Calculated properties

ScPt2Ag (I4/mmm) was studied in DFT-PBEsol, where its lowest optical phonon frequency at Γ (imaginary shown as negative) equals 113.5 cm-1, its ab-plane electron-phonon resistivity at 300 K equals 9.250 μΩ·cm, its e-ph resistivity at 300 K (I ∥ c) equals 6.825 μΩ·cm, its λep equals 0.164 and its average distance an electron travels between collisions at 300 K equals 17.99 nm.
Al3GaP2As2 (Amm2) (uniaxial strain ∥ [100]: +1.6%) was studied in r²SCAN+D3(BJ), where its lowest optical phonon frequency at Γ (imaginary shown as negative) equals 81.62 cm-1, its ⟨ε∞⟩ equals 8.364 and its long-wavelength index of refraction (isotropic average) equals 2.892.